crystal, space group, case, theory, remark, result
Mo, Im-3m, "(4 3 -1) facet, off-cut from (110), not reconstructed", LDA on rescaled PBEsol geometries, not checked against measurements, work function 4.61 eV
H-decorated Mg_In defect in the near-interface region of a-Al2O3 on bixbyite In2O3(001), -, located in bixbyite-type In2O3 at a distance of 3.8 Å from interface 1, r2SCAN, one site in one model; not checked against measurements, passivation reaction energy (negative if exothermic) exchanging atoms with H2 molecules (Fermi level at mid-gap of bixbyite In2O3) -1.76 eV